fluorinated α-Al2O3(0001), with 5.1 terminal F and 5.1 bridging F per nm², recoil ejection of Al from the surface, kick along the outward normal to the Al atom, which has 5 Al-O and 1 Al-F bonds to the surface and lies 3.24 Å below the highest atom, 1.37 nm² cell at 0 K, one trajectory after a recoil of 24.94 eV by r²SCAN molecular dynamics → F_restoring on Al at t = 33.89 fs 3.89 eV/Å, F_restoring on Al at t = 39.78 fs 1.68 eV/Å, F_restoring on Al at t = 47.28 fs 0.94 eV/Å, F_restoring on Al at t = 55.07 fs 0.96 eV/Å, F_restoring on Al at t = 61.79 fs 0.82 eV/Å, F_restoring on Al at t = 70.11 fs 0.58 eV/Å
reaction Ir(C2H4)2(acac)* → Ir(C2H4)2* + acac* on Ir(111) precovered with 11.2 Al per nm², 1.61 nm² cell, acac: acetylacetonate by optB88-vdW//rev-vdW-DF2 (remark: the same calculation in rev-vdW-DF2 missed its lab check on clean surfaces' barriers; the surface itself rearranges; an adsorbed state may be short-lived; the search may have missed a lower arrangement of the layer; DFT didn't follow the whole path) → transition-state energy relative to the adsorbed reactant 0.47 eV
fluorinated monoclinic HfO2(-111), with 18.3 F per nm², Si atom (bonded to 4 F) of intact adsorbed SiF4, coverage 0.76 per nm² by PBEsol ΔSCF on r²SCAN+rVV10 geometries (remark: its lab check passed, but had no case like this; the surface is metastable, as it has a lower form) → binding energy Eb of the silicon 2p3/2 level with respect to the vacuum level of the surface without adsorbates (calibrated to one measured line) 111.22 eV
amorphous Ga-Zn-O with Ga:Zn = 1:1, O atom (of a hydroxyl; neighbours Ga at 1.87 Å (which has 4 O), Ga at 2.06 Å (5 O); H at 0.972 Å; 0.97 Å from the defect) at interstitial H (charge +1; as a hydroxyl; nearest metals Ga at 2.4 Å, Ga at 2.4 Å, Ga at 2.9 Å, Ga at 3.1 Å and Ga at 3.7 Å) by LAK with a full core hole on r²SCAN geometries (remark: such values missed their lab check; a learned potential made the glass) → chemical shift of the O K absorption edge onset vs. the same atom with the defect absent 1.73 eV, O K-edge XANES centroid shift (same atom, with defect minus without) 0.67 eV
metathesis reaction Ti(CH3)Cl3 + AlH(CH3)2 → TiHCl3 + Al(CH3)3 in the gas phase by transition-state theory with Eckart tunneling on ωB97M-V//ωB97X-D3(BJ) (remark: not checked against measurements; overstated, as the saddle lies below the reactants) → log₁₀ of the second-order rate constant (cm³ molecule⁻¹ s⁻¹) in the infinite-pressure limit at 100 °C -15.3, log₁₀ of the second-order rate constant (cm³ molecule⁻¹ s⁻¹) in the infinite-pressure limit at 200 °C -15.4, log₁₀ of the second-order rate constant (cm³ molecule⁻¹ s⁻¹) in the infinite-pressure limit at 300 °C -15.4, log₁₀ of the second-order rate constant (cm³ molecule⁻¹ s⁻¹) in the infinite-pressure limit at 400 °C -15.4
SiH3SiH2 on Co/Si-terminated CoSi(100) with 0.6 iPr-dad nm⁻² preadsorbed, 1.56 nm² cell, iPr-dad: 1,4-diisopropyl-1,4-diazabutadiene by rev-vdW-DF2 → net Bader charge of the adsorbate -0.01 e, adsorbate-induced work function change 0.15 eV, highest harmonic vibrational frequency of the adsorbate 2071 cm-1
otherwise clean silicon (001)-(2×1) surface, reaction CH3* + H* → CH4(g) (recombinative desorption) at facing atoms of two dimer rows (Ge-CH3 and Ge-H), 2.36 nm² slab cell by transition-state theory on HSE06-D3(BJ)//r²SCAN+rVV10 (remark: r2SCAN+rVV10 missed its lab check on barriers; a bare dimer is flat rather than buckled in some state; a state with two lone dangling bonds may have a lower, spin-polarized form) → common logarithm of the reaction rate constant over the barrier (s⁻¹) at T = 400 °C -4.3, common logarithm of the reaction rate constant over the barrier (s⁻¹) at T = 600 °C -0.2, common logarithm of the reaction rate constant over the barrier (s⁻¹) at T = 800 °C 2.3, common logarithm of the reaction rate constant over the barrier (s⁻¹) at T = 1000 °C 4.0
OH-terminated amorphous InGaZnO4 (6.9 OH nm⁻²), band of the bend of OH bonded to Ga (mixed with the bend of OH bonded to two Zn; one mode per cell) at the reacting site before the step O-SiH2(NEt2)* + H2O → O-SiH2(OH)* + HNEt2 (earlier: SiH2(NEt2)2 binds at O-H and loses NEt2 as HNEt2), lateral cell size 1.2 nm² by PBEsol (remark: not checked against measurements; one small patch, and a learned potential made the glass) → IR intensity per cell with the field normal to the surface 4.0 km/mol
amorphous In-Ga-Zn-O (In:Ga:Zn = 1:1:2), O atom (of a hydroxyl; neighbours Ga at 1.87 Å (which has 4 O), In at 2.16 Å (5 O); H at 1.006 Å; 1.01 Å from the defect) at interstitial H (charge +1; as a hydroxyl; nearest metals Ga at 2.5 Å, Zn at 2.6 Å, Ga at 2.7 Å, In at 2.7 Å and In at 2.8 Å), spectrum broadened by 1 eV, photon energies calibrated using the experimental ZnO peak by LAK with a full core hole on r²SCAN geometries (remark: not checked against measurements; a learned potential made the glass; includes a lasting rearrangement of the glass) → cross section at the 1st of 2 maxima in the O K-edge NEXAFS spectrum 0.79 Mb, absolute height of the 2nd of 2 peaks in the oxygen K-edge absorption spectrum 1.61 Mb
zinc-blende ZnS [F-43m], Mn at an interstitial site (Mn_i) by HSE06 (remark: a lower state may be missing; less sure for a partly filled d or f shell; the host's gap may be too narrow; this method missed its lab check) → trap level Et − Ev (2+/1+) 2.32 eV, trap depth Ec − Et (2+/1+) 1.06 eV
metathesis reaction Al(CH3)2Cl + BCl3 → Al(CH3)Cl2 + BCl2CH3 in the gas phase by PW6B95-D3(BJ)//ωB97X-D3(BJ) (remark: not checked against measurements) → enthalpy of the singlet transition state relative to the separated reactants at 298 K 7.1 kJ mol⁻¹
AlN, Sc dopant on an Al site neighboring a Si dopant on an Al site (ScAl–SiAl), charge 0, spin 1/2, about C1 symmetry, nucleus: Sc with 4 N at 2.05 to 2.13 Å, part of the defect and with the most spin by DD-PBE0 on HSE06 geometries (remark: not checked against measurements) → CQ(⁴⁵Sc) -21.0 MHz
GaN, Re dopant on a Ga site (ReGa), q = +4 by r2SCAN (remark: such values missed their lab check, which had only other elements) → gallium 2p initial-state chemical shift in binding energy, referenced to the perfect lattice and averaged over the 9 atoms in the lower-valued of 2 distinct sets lying 3.3 Å from the centre of the defect 1.80 eV, average initial-state Ga 2p core-level shift (CLS, binding-energy scale) from pristine bulk for 3 atoms in the shell 3.3 Å from the defect center, higher in value of the shell's 2 environments 1.85 eV
Co solute at the CSL-matched Mo(110)‖Ru(0001) interface, minimum-energy site, one solute / 1.05 nm², 15:16 surface supercell match, θ = 24.7°, Ru strains 3% and 0.9% by r2SCAN (remark: an idealized interface, with no sites tried inside the Ru) → minimum Co-Ru distance from the solute 2.46 Å, minimum Co-Mo distance from the solute 2.57 Å, QTAIM charge of the Co solute -0.26 e, m_Hirshfeld of the Co solute 1.73 μB, atomic volume of the Co solute (Voronoi) 15.1 Å³
F-decorated N dangling bond with two Si neighbours near the interface of Si3N4 on the polar surfaces of GaN, N-face (000-1) GaN/a-Si3N4 interface 2, 1.8 Å into the Si3N4 by r2SCAN (remark: one site in one model; the site was built around H, so may be tight; a lower structure may be missing; the passivant doesn't stay bonded at the defect; the defect moves or rebonds away from this site; not checked against measurements) → E_bind of F (isolated-atom reference, positive = stable against loss of the atom), same charge -1 with and without the atom 3.49 eV, E_bind(F) (isolated-atom reference, exothermic positive, EF at midgap of GaN) 3.49 eV, F binding energy Eb (free-atom reference, positive if bound, EF at the GaN CBM) 4.56 eV
α-cristobalite SiO2(101) with 4.9 single silanols per nm², reaction O-Si(NMe2)3* + H2O → O-Si(NMe2)2(OH)* + HNMe2 (co-reactant's ligand exchange; following O-H* + Si(NMe2)4 → O-Si(NMe2)3* + HNMe2; the grafted Si is bonded to one O of the surface), 1.63 nm² cell by HSE06-D3(BJ)//r²SCAN+rVV10 with a ωB97M-V cluster correction (remark: not checked against measurements) → energy of adsorption of the unreacted species (exothermic taken as negative) -0.67 eV, reaction energy with reactants and products at infinite separation -0.41 eV, ΔE_rxn from separated reactants to products still adsorbed on the surface -0.82 eV, desorption energy of the gas-phase product 0.41 eV
non-polar orthorhombic (Pbcn) Hf0.5Zr0.5O2 with N on 1.56% of the anion sites and F on 1.56% of the anion sites, stress-free, one quasi-random Hf16Zr16O62NF cell by PBEsol (remark: not checked against measurements) → energy above the polar orthorhombic phase (Pca2_1) 93.2 meV per formula unit
an α-In2Se3-type monolayer of Al2S2Se (S-Al-S-Al-Se from the bottom), the polar form is the one with its fourfold metal below, uniform polarization reversal at fixed lattice, starting with the fourfold metal below and sixfold above, s is the path length over all atoms by r²SCAN+rVV10 (remark: not checked against measurements) → relative energy ΔE at path coordinate s = 4.45 Å 58.6 meV per 5-atom cell
amorphous Ga-Zn-O with Ga:Zn = 5:1, O atom (neighbours Ga at 1.88 Å (which has 4 O), Ga at 1.89 Å (4 O), Ga at 1.91 Å (4 O)), quenched structure 5, no defects, broadening of 1 eV, energy axis shifted so the ZnO peak matches experiment by r²SCAN with a full core hole (remark: such values missed their lab check; a learned potential made the glass) → onset energy of the oxygen K-edge NEXAFS spectrum at the 0.25 Mb level 533.28 eV, centre of gravity of the oxygen K-edge X-ray absorption spectrum over 528–548 eV 538.58 eV, X-ray absorption peak energy Ep (O K edge, 1st of 3 peaks) 535.2 eV, E_peak (O K-edge XAS, 2nd of 3 peaks) 538.4 eV, energy of the 3rd of 3 peaks in the O K-edge XAS spectrum 545.4 eV
amorphous In-Zn-O with In:Zn = 1:5, O atom (bonded to 1 In and 3 Zn; 3.89 Å from the defect) at interstitial H (charge -1; as a hydroxyl; nearest metals Zn at 2.0 Å, Zn at 2.3 Å, Zn at 2.5 Å, Zn at 2.5 Å and Zn at 2.8 Å) by r2SCAN (remark: such values missed their lab check; a learned potential made the glass; it may ionize in a larger cell; metals trap two of the electrons, and in HSE06 such forms are almost never as stable as charge +1) → C_Q (e²qQ/h) of ¹⁷O -2.36 MHz, electric field gradient asymmetry parameter 0.55
H/Si(111) (H-capped everywhere but the reacting site), band of the antisymmetric deformation of SiH3 bonded to Si (2 modes per cell) at the reacting site after the step Si2H6(g) → Si2H5* + H* (at two neighbouring top atoms (bare Si and bare Si)), lateral cell size 1.2 nm² by PBEsol (remark: not checked against measurements; the product may have lower forms; rough, from few k-points) → per-cell infrared absorption intensity summed over x and y in the surface plane 62 km/mol
amorphous In-Ga oxide (In:Ga = 1:1), O atom (bonded to 2 In and 1 Ga at 1.86 to 2.19 Å), defect-free, quenched sample 5 by r2SCAN (remark: such values missed their lab check; a learned potential made the glass; the sign means little, as η is near 1) → C_Q (e²qQ/h) of ¹⁷O -4.07 MHz, electric field gradient asymmetry parameter 0.93
otherwise unpassivated GaP(110) surface, reaction In(CH3)2* → InCH3* + CH3* (decomposition of an adsorbed fragment; the group's CH3 moves to a surface Ga atom that is three or more bonds from its site, and its In atom bonds to a surface Ga atom that is three or more bonds from its site) at two bonded surface atoms (Ga-CH3 and P-In(CH3)2), 1.25 nm² slab cell by HSE06-D3(BJ)//r²SCAN+rVV10 (remark: not checked against measurements) → ΔE_rxn 0.23 eV, ΔEr to the product at the lowest-energy site found -0.67 eV
monoclinic Hf0.5Zr0.5O2:Se (P21/c, Se on 3.12% of anion sites), fully relaxed, single Hf16Zr16O62Se2 SQS by r²SCAN+rVV10 (remark: not checked against measurements) → energy above the polar orthorhombic phase (Pca2_1) -53.0 meV per formula unit
amorphous In2O3, O atom (bonded to 4 In; 3.55 Å from the defect) at an O vacancy holding two H (charge +2; as one H on metal and a hydroxyl; the missing O was bonded to 4 In; nearest metals In at 2.0 Å, In at 2.3 Å, In at 2.4 Å, In at 2.9 Å and In at 4.0 Å) by r2SCAN (remark: such values missed their lab check; a learned potential made the glass) → C_Q (e²qQ/h) of ¹⁷O -2.65 MHz, electric field gradient asymmetry parameter 0.41
c-BN, Mg dopant on a B site (MgB), charge 0, spin 1/2, about C3v symmetry, nucleus: B with 4 N at 1.53 to 1.57 Å, 1.53 Å from the atom with the most spin, mean of 3 alike by HSE06 (remark: in a test radical the isotropic part was over 25% off the all-electron value) → boron-11 hyperfine tensor eigenvalue closest to zero -14.5 MHz, intermediate-magnitude principal value of A(¹¹B) -18.1 MHz, largest-magnitude principal value of the ¹¹B hyperfine tensor -20.7 MHz, core spin-polarisation contribution to the ¹¹B Fermi contact term 1.07 MHz
3C-SiC [F-43m], B dopant on a Si site neighboring antisite C on the Si sublattice (BSi–CSi), 3C polytype, charge 0, spin 1/2, about Cs symmetry, nucleus: C with 1 C at 1.68 Å and 3 Si at 1.92 to 1.93 Å, 2.55 Å from the atom with the most spin by r²SCAN on HSE06 geometries (remark: in a test radical the isotropic part was over 25% off the all-electron value) → isotropic ¹³C hyperfine coupling constant 49.3 MHz, ¹³C anisotropic hyperfine parameter b (A∥ = a + 2b) 5.68 MHz
Cl abstraction from ZrCl4* by adsorbed Al(N(CH3)2)2, giving Al(N(CH3)2)2Cl* and ZrCl3*, on D023-structured ZrAl3(110) with Al termination by r²SCAN+rVV10//rev-vdW-DF2 (remark: the same calculation in rev-vdW-DF2 missed its lab check) → barrier height from the separately adsorbed reactants 0.73 eV
Sn-for-Co substitution at the Σ11 (113)[1-10] symmetric tilt grain boundary in cubic fluorite-type CoSi2, solute coverage of one atom per 0.94 nm² by RPBE (remark: not checked against measurements) → segregation energy at the most stable site, relative to a substitutional site in bulk CoSi2 (negative = favorable segregation) -0.77 eV
NH2/NH-terminated β-Si3N4(0001) with 6.0 NH2 nm⁻² and 6.0 NH nm⁻², C atom (in a molecule with no bond to the surface; bonded to 3 H and N; one of 8 alike) of intact adsorbed Ti(NMe2)4, surface coverage 0.67 nm⁻² by r²SCAN+rVV10 → distance from C to its nearest bonded H neighbour 1.09 Å, maximum bond distance r_max(C–H) 1.10 Å, internuclear distance of the carbon-nitrogen bond 1.45 Å, vertical offset Δz from the highest non-H atom of the pre-adsorption surface 2.5 Å
SiH2I2 adsorbed on Ge(100)-(2×1), with one OH and one H on each dimer, and every OH on the same side of the row, coverage 0.78 per nm², intact by RPBE-D3//r²SCAN+rVV10 (remark: not checked against measurements; at best metastable, as a reacted form is lower in r2SCAN+rVV10) → adsorption energy E_ads (negative = exothermic) -0.48 eV
amorphous In-Ga-O with In:Ga = 1:2, O atom (bonded to 1 In and 2 Ga; 3.64 Å from the defect) at interstitial H (charge +1; as a hydroxyl; nearest metals Ga at 2.3 Å, In at 2.4 Å, In at 2.6 Å, Ga at 2.7 Å and In at 2.9 Å) by r2SCAN (remark: such values missed their lab check; a learned potential made the glass; the sign means little, as η is near 1) → C_Q (e²qQ/h) of ¹⁷O 4.63 MHz, electric field gradient asymmetry parameter 0.93